First-principles data

tetragonal Ru2YGeAs in I4mm was studied in HSE06 (remark: without LO-TO splitting), where its maximum zone-center phonon frequency (no LO-TO splitting) equals 301 cm-1. monoclinic Al4GaBP6 in Cm was studied in PET-MAD-S 1.6 (machine-learned potential) (remark: without LO-TO splitting), where its maximum zone-center phonon frequency (no LO-TO splitting) equals 643 cm-1. monoclinic PS2 in C2 was studied in rVV10 (remark: without LO-TO splitting), where its maximum zone-center phonon frequency (no LO-TO splitting) equals 469 cm-1. tetragonal Al2LiNaTe4 in I-4 was studied in PBEsol (remark: without LO-TO splitting), where its maximum zone-center phonon frequency (no LO-TO splitting) equals 324 cm-1.